DFT results

Within r2SCAN ΔSCF on r2SCAN+rVV10 geometries, a surface Ni atom (bonded to 4 Si, and to Cl of the adsorbate; 0.2 Å above the adsorbate-free surface's top heavy atom; one of 2 alike) beside intact adsorbed SiMeCl3 on bare NiSi(010), in the setting Pnma, whose b is the shortest axis (coverage 0.89 per nm²) (remark: its lab check passed, but had no case like this; the thin slab distorts; the surface is metastable, as it has a lower form; its calibration, in a metal, may not carry over; at best metastable, as a reacted form is lower) is found to have an EB(Ni 2p3/2) (EF = 0, calibrated to one experimental line) of 852.85 eV.
Within RPBE ΔSCF on r2SCAN+rVV10 geometries, a surface Ni atom (bonded to 6 Al and 4 Ni, and to Al of the adsorbate; 0.2 Å below the adsorbate-free surface's top heavy atom) beside intact adsorbed Al(NMe2)3 on bare (110) face of NiAl (adsorbed at a surface density of 1.08 × 10¹⁴ per cm²) (remark: its lab check passed, but had no case like this) is found to have an EB(Ni 2p3/2) (EF = 0, calibrated to one experimental line) of 853.07 eV and a binding energy offset of the nickel 2p3/2 photoemission peak from the substrate's own peak of 0.20 eV.